compound  symmetry  system  method  electron effective mass [m0]
RbVN2  Fd-3m  on the lattice of CsVN2  LDA  0.19